Crystal, System, Theory, Remark, ²⁹Si isotropic hyperfine coupling constant [MHz], b(²⁹Si) (A∥ = a + 2b) [MHz]
elemental silicon, "pair made of a substitutional C atom and C at an interstitial site, charge -1, spin 1/2, about C2v symmetry, nucleus: Si with 1 C at 1.85 Å and 3 Si at 2.34 to 2.43 Å, 2.77 Å from the atom with the most spin, mean of 2 alike", r²SCAN on HSE06 geometries, the isotropic part lacks core polarization, -126, -5.11